Computed values

[r2SCAN] tetragonal Y2Ni3AuSi4 (P-4m2): CIELAB lightness L* = 73, a* value = 2, CIELAB yellow-blue coordinate b* = 0.00, chroma C* = 2
[r2SCAN] tetragonal HfNi2ZnAl4 (I4/mmm): CIELAB lightness L* = 74, a* value = 1, CIELAB yellow-blue coordinate b* = 0.00, chroma C* = 1
[r2SCAN] tetragonal ZrNi2Pd (P4/mmm): CIELAB lightness L* = 85, a* value = 0.00, CIELAB yellow-blue coordinate b* = 3, chroma C* = 3
[r2SCAN+rVV10] CuPt-ordered InSb0.5As0.5: CIELAB lightness L* = 69, a* value = 3, CIELAB yellow-blue coordinate b* = 2, chroma C* = 4
[r2SCAN] tetragonal RhIrAl2 (P4/mmm): CIELAB lightness L* = 72, a* value = 2, CIELAB yellow-blue coordinate b* = 4, chroma C* = 5
[r2SCAN] hexagonal Sc6Sn2Si (P-62m): CIELAB lightness L* = 75, a* value = 0.00, CIELAB yellow-blue coordinate b* = 2, chroma C* = 2
[r2SCAN] La2Au6Zn (P-3m1): CIELAB lightness L* = 83, a* value = -2, CIELAB yellow-blue coordinate b* = 9, chroma C* = 9
[r2SCAN+rVV10] trigonal MgTi8S16 (P-3m1): CIELAB lightness L* = 69, a* value = -6, CIELAB yellow-blue coordinate b* = 16, chroma C* = 17
[r2SCAN] LaY5Au4 (P4/mmm): CIELAB lightness L* = 78, a* value = 3, CIELAB yellow-blue coordinate b* = 11, chroma C* = 11
[r2SCAN] monoclinic Y2Rh2Al (C2/c): CIELAB lightness L* = 76, a* value = 1, CIELAB yellow-blue coordinate b* = 1, chroma C* = 1
[r2SCAN] Au2InGa3 (P-4m2): CIELAB lightness L* = 86, a* value = -1, CIELAB yellow-blue coordinate b* = -6, chroma C* = 6
[r2SCAN] cubic TmAl2 (Fd-3m): CIELAB lightness L* = 85, a* value = -3, CIELAB yellow-blue coordinate b* = 3, chroma C* = 5